Computed values

crystal & space group & case & theory & remark & result \\
\hline
Cu3Pd3C2 & R32 & - & DFT (LDA) & - & average DOS within approximately ±0.2 eV of the Fermi level 0.419 states/eV per atom \\
LaFe2Ge & P63/mmc & - & hybrid DFT (HSE06) & - & average DOS within approximately ±0.2 eV of the Fermi level 0.545 states/eV per atom; spin polarization near the Fermi level -55.07 %; largest atomic spin magnetic moment 2.598 μ_B \\
Zr2CuAsP & P3m1 & at 5 GPa & DFT-PBEsol & - & average DOS within approximately ±0.2 eV of the Fermi level 0.501 states/eV per atom \\
Ni2Cu2InSn & P-6m2 & - & WC & - & average DOS within approximately ±0.2 eV of the Fermi level 0.348 states/eV per atom \\
Ti6IrBi & Pm-3 & at 1.5 GPa & vdW-DF-C09 & - & average DOS within approximately ±0.2 eV of the Fermi level 1.126 states/eV per atom \\
Ru6CoCu & Pm-3 & - & DFT (LDA) & - & average DOS within approximately ±0.2 eV of the Fermi level 1.335 states/eV per atom; spin polarization near the Fermi level 6.45 %; largest atomic spin magnetic moment 1.317 μ_B \\
VCl3 & - & sheet & DFT (LDA) & - & average DOS within approximately ±0.2 eV of the Fermi level 1.053 states/eV per atom; spin polarization near the Fermi level 100 %; largest atomic spin magnetic moment 1.763 μ_B \\
PtPd2Te3Se3 & P3m1 & - & WC & - & average DOS within approximately ±0.2 eV of the Fermi level 0.416 states/eV per atom \\
body-centered cubic molybdenum & - & -1.2% uniaxial strain along [001] & DFT-PBEsol & - & average DOS within approximately ±0.2 eV of the Fermi level 0.617 states/eV per atom; Fermi velocity averaged over the Fermi surface 8.082 10⁵ m/s; total energy per atom referenced to zero strain 3.446 meV per atom; uniaxial stress σ (positive in tension) -5.436 GPa \\
Mn2CoSn & F-43m & at 20 GPa & hybrid DFT (HSE06) & doubtful: the cells may be in different spin or electronic states, so their differences needn't come from the stated change & average DOS within approximately ±0.2 eV of the Fermi level 0.306 states/eV per atom; spin polarization near the Fermi level 2.60 %; largest atomic spin magnetic moment 3.878 μ_B \\
TaTi2S2Se4 & Cm & -1.5% biaxial strain in the (001) plane, other dimensions held & HSE06+D3(BJ) & - & average DOS within approximately ±0.2 eV of the Fermi level 0.316 states/eV per atom \\
WNi2Ga & P4/mmm & - & hybrid DFT (HSE06) & - & average DOS within approximately ±0.2 eV of the Fermi level 0.570 states/eV per atom; Fermi velocity averaged over the Fermi surface 6.143 10⁵ m/s \\
Sn2Zn3Se2Te3 & Imm2 & - & DFT (LDA) & - & average DOS within approximately ±0.2 eV of the Fermi level 0.227 states/eV per atom \\
ZnSnBi2 & P4/mmm & - & DFT (r2SCAN) & doubtful & average DOS within approximately ±0.2 eV of the Fermi level 0.514 states/eV per atom; Fermi velocity averaged over the Fermi surface 9.130 10⁵ m/s \\
Sr4Rh2Au2CN & I4/mmm & - & OFR2 & - & average DOS within approximately ±0.2 eV of the Fermi level 0.313 states/eV per atom \\
LiEuBi & P63/mmc & - & hybrid DFT (HSE06) & - & average DOS within approximately ±0.2 eV of the Fermi level 0.040 states/eV per atom; spin polarization near the Fermi level 85.66 %; largest atomic spin magnetic moment 6.729 μ_B \\
Ba2ZnAl & Imm2 & -2.25% biaxial strain in the (100) plane, other dimensions held & optB88-vdW & doubtful: the k-mesh, or the interpolation on it, may be too coarse & average DOS within approximately ±0.2 eV of the Fermi level 0.768 states/eV per atom; Fermi velocity averaged over the Fermi surface 3.629 10⁵ m/s; total energy per atom referenced to zero strain 7.731 meV per atom \\
Zr3N & P6322 & - & DFT-PBEsol & doubtful: the average over energy may be far from the value at the Fermi level itself, and can even change the other way & average DOS within approximately ±0.2 eV of the Fermi level 0.692 states/eV per atom \\
Y2Pt6B & Fm-3m & - & hybrid DFT (HSE06) & - & average DOS within approximately ±0.2 eV of the Fermi level 0.605 states/eV per atom \\
tetragonal dichromium boride & - & at 4.5 GPa & DFT-PBEsol & - & average DOS within approximately ±0.2 eV of the Fermi level 0.847 states/eV per atom \\
CaAuO2 & Cmmm & - & GAM & - & average DOS within approximately ±0.2 eV of the Fermi level 0.083 states/eV per atom; Hill shear modulus 38.94 GPa; E_Hill 102.4 GPa; polycrystalline Poisson's ratio ν (Hill average) 0.315; polycrystalline longitudinal sound velocity 4.362 km/s; transverse elastic wave velocity in the polycrystal 2.267 km/s \\
TiTaNiGa5 & P4/mmm & on the lattice of TiTaNiAl5 & HSE12 & - & average DOS within approximately ±0.2 eV of the Fermi level 0.276 states/eV per atom; spin polarization near the Fermi level -15.32 %; largest atomic spin magnetic moment 1.254 μ_B \\
V2CO & P63/mmc & +1.2% shear strain between [0001] and [1-100] & r2SCAN+D3(BJ) & - & average DOS within approximately ±0.2 eV of the Fermi level 0.547 states/eV per atom; total energy per atom referenced to zero strain 0.447 meV per atom; shearing stress 1.322 GPa \\
Ti2NbN3 & Immm & -2% biaxial strain in the (010) plane & LAK & - & average DOS within approximately ±0.2 eV of the Fermi level 0.407 states/eV per atom \\
Na3CrO4 & I-42m & - & MGGAC & - & average DOS within approximately ±0.2 eV of the Fermi level 0.188 states/eV per atom; spin polarization near the Fermi level 100 %; largest atomic spin magnetic moment 0.947 μ_B \\
In3AlN2Sb2 & Cm & - & DFT (r2SCAN) & - & average DOS within approximately ±0.2 eV of the Fermi level 0.338 states/eV per atom \\
TaNi4 & R-3m & - & hybrid DFT (HSE06) & - & average DOS within approximately ±0.2 eV of the Fermi level 0.422 states/eV per atom; spin polarization near the Fermi level -19.07 %; largest atomic spin magnetic moment 1.157 μ_B \\
La3Cu2Sn4 & C2/m & - & DFT-PBEsol & - & average DOS within approximately ±0.2 eV of the Fermi level 0.426 states/eV per atom; Hill shear modulus 40.91 GPa; E_Hill 102.6 GPa; polycrystalline Poisson's ratio ν (Hill average) 0.254; polycrystalline longitudinal sound velocity 4.112 km/s; transverse elastic wave velocity in the polycrystal 2.361 km/s \\
Mg2AlSi2 & Immm & - & N12-SX & - & average DOS within approximately ±0.2 eV of the Fermi level 0.276 states/eV per atom \\
CuIn3Sb3 & Fmm2 & - & DFT-PBEsol & - & average DOS within approximately ±0.2 eV of the Fermi level 0.508 states/eV per atom \\
Fe2CrCSn & P4/mmm & -1% biaxial strain in the (001) plane & DFT-PBEsol & - & average DOS within approximately ±0.2 eV of the Fermi level 0.930 states/eV per atom; spin polarization near the Fermi level -15.17 %; largest atomic spin magnetic moment 1.226 μ_B; orbital moment of the most magnetic element 0.011 μ_B; total energy per atom referenced to zero strain 2.919 meV per atom; average in-plane stress (tensile positive) -4.359 GPa \\
Ba2Mg4PbSn3 & P-4m2 & - & MGGAC & - & average DOS within approximately ±0.2 eV of the Fermi level 0.145 states/eV per atom \\